{"formula": "Σ9 (111)/(-1-15)[1-10] asymmetric tilt grain boundary in rock-salt TiC", "xc": "RPBE", "remark": "not checked against measurements", "work of separation [J/m²]": 3.18}
{"formula": "P6_3mc ZnO with a substitutional Sb_Zn concentration of 5.9×10²⁰ cm⁻³ (1.39% of Zn sites)", "case": "periodic dopant array, charge state q = 0, cell fixed to the undoped r2SCAN lattice, local symmetry 3m", "xc": "r²SCAN", "remark": "not checked against measurements; another form is close in energy, and other methods may prefer it", "change from spin-orbit coupling in the Fermi level's depth in the band (undoped host with as many electrons in rigid bands) [eV]": 0.000}
{"formula": "Au(111) with 3.4 Br per nm² on its terrace", "case": "etch step *AuBr + *Br → AuBr2(g) (the Au is an adatom, and takes Br from the terrace), 1.16 nm² cell", "xc": "r²SCAN+rVV10", "remark": "not checked against measurements", "activation barrier [eV]": 0.03, "reverse barrier (from the adsorbed products) [eV]": 0.52}
{"formula": "SiO2 on Si(110)", "case": "Si atom (bonded to 3 O at 1.60 to 1.65 Å and 1 Si at 2.31 Å; 1.3 Å from the defect's centre; 2.1 Å into the amorphous SiO2 from the interface) at an O vacancy (charge 0; 2.5 Å into the amorphous SiO2 from the interface) in a stack", "xc": "PBEsol ΔSCF on HSE06 geometries", "remark": "atoms' shifts narrowly missed their lab check; one small model of the interface; the frozen core made Si's shifts 12% too large in test molecules", "core-level Si 2p binding-energy shift (relative to the same atom without the defect) [eV]": -0.72, "initial-state part of the Si 2p shift (relative to the same atom without the defect) [eV]": -0.32, "final-state (screening) part of the Si 2p shift (relative to the same atom without the defect) [eV]": -0.40}
{"formula": "first-formed intermediate in the aqueous reaction of H2SO4 with the SiO2 model cluster Si(OH)2F-OSiH3 that cleaves the silicon–oxygen bond", "case": "3 further explicit waters, etchant at 1 mol/L, its parts already together, associative path; at this point: adduct", "xc": "ωB97M-V/SMD//B3LYP-D4", "Si-O Wiberg bond order (bond to the leaving group)": 0.71, "intrinsic atomic orbital charge on the central Si [e]": 1.94, "intrinsic atomic orbital charge on the leaving O [e]": -1.02}
{"formula": "TiN(100) (bare) versus OH-terminated a-SiO2 at 4.1 per nm²", "case": "initial uptake of MoOF4 after the inhibitor acetylacetone (enol) (100 Pa; a layer with a one-molecule gap in each cell wherever it stays), partial pressure of the precursor: 10 Pa", "xc": "transition-state theory on optB88-vdW//r²SCAN+rVV10 (no better than guessing on published processes)", "remark": "r2SCAN+rVV10 missed its lab check on sticking probabilities; first steps on ideal surfaces, not a film's selectivity; one patch of a glass that a learned potential made; the slab has a lower form; this approach missed its lab check on selectivity; uptake on TiN(100) may be too high", "log10 of the uptake rate on TiN(100) over that on SiO2 (250 °C)": 0.1, "log10 of the uptake rate on TiN(100) over that on SiO2 (400 °C)": 0.8, "log10 of the uptake rate on TiN(100) over that on SiO2 (550 °C)": 1.5}
{"formula": "amorphous Ga-Zn-O with Ga:Zn = 1:2", "case": "Zn atom (bonded to 4 O; 3.99 Å from the defect) at an O vacancy (charge 0; the missing O was bonded to 4 Zn; nearest metals Zn at 1.5 Å, Zn at 1.5 Å, Zn at 1.8 Å, Ga at 2.9 Å and Zn at 3.0 Å)", "xc": "LAK on r²SCAN geometries", "remark": "such values missed their lab check; a learned potential made the glass", "quadrupole coupling C_Q of ⁶⁷Zn [MHz]": -15.2}
{"formula": "the reaction NH3* → NH2* + H* on Rh(111) precovered with 6.0 N per nm²", "case": "1.01 nm² cell", "xc": "RPBE//rev-vdW-DF2", "remark": "the layer has a lower arrangement that the search missed", "activation barrier from the adsorbed reactant [eV]": 1.90, "energy of the transition state relative to the gas-phase reactant [eV]": 1.12, "energy of the transition state less that on the clean surface, both relative to the gas [eV]": 0.19}
{"formula": "low-density amorphous InGaZnO4 (5.24 g/cm³)", "case": "O atom (bonded to 1 Ga and 2 Zn; 3.55 Å from the defect) at interstitial H (charge +1; as a hydroxyl; nearest metals Ga at 2.3 Å, Zn at 2.6 Å, In at 2.6 Å, Zn at 3.1 Å and Zn at 3.4 Å)", "xc": "LAK on r²SCAN geometries", "remark": "such values missed their lab check; a learned potential made the glass", "quadrupole coupling C_Q of ¹⁷O [MHz]": 4.68}
{"formula": "β-N4Si3", "sg": "P6_3/m, #176", "case": "P dopant on a Si site neighboring an O interstitial defect, q = -1", "xc": "r²SCAN", "remark": "such values missed their lab check", "initial-state N 1s binding-energy shift from the perfect crystal (mean over 3 atoms 1.7 Å from the defect's centre) [eV]": 0.14, "initial-state N 1s binding-energy shift from the perfect crystal (one atom 2.8 Å from the defect's centre) [eV]": -0.48, "initial-state Si 2p binding-energy shift from the perfect crystal (mean over 4 atoms 2.8 Å from the defect's centre) [eV]": -0.24, "initial-state N 1s binding-energy shift from the perfect crystal (one atom 3.1 Å from the defect's centre) [eV]": -2.75, "initial-state Si 2p binding-energy shift from the perfect crystal (mean over 2 atoms 3.1 Å from the defect's centre) [eV]": -0.10, "initial-state Si 2p binding-energy shift from the perfect crystal (mean over 2 atoms 3.6 Å from the defect's centre) [eV]": -0.33}
{"formula": "polar orthorhombic (Pca21) HfO2 with Ti on 6.25% of the cation sites", "case": "stress-free, one quasi-random Hf30Ti2O64 cell", "xc": "r²SCAN+rVV10", "remark": "not checked against measurements", "mean optical permittivity": 4.87}
{"formula": "amorphous In-Ga-Zn-O (In:Ga:Zn = 2:1:1)", "case": "O atom (bonded to 1 In, 2 Ga and 1 Zn; to 1 In and 2 Ga without the defect; 3.40 Å from the defect) at an O vacancy (charge +2; the missing O was bonded to 2 Ga and 1 Zn; nearest metals Zn at 2.0 Å, Ga at 2.2 Å, Ga at 2.3 Å, Ga at 2.5 Å and Ga at 3.3 Å)", "xc": "r²SCAN", "remark": "such values missed their lab check; a learned potential made the glass", "quadrupole coupling C_Q of ¹⁷O [MHz]": 3.44, "field-gradient asymmetry η": 0.84}